First-principles data

DFT (r2SCAN) predicts that Mo$_2$ThN$_5$ (space group #59) has a V/N of 14.0 Å3/atom.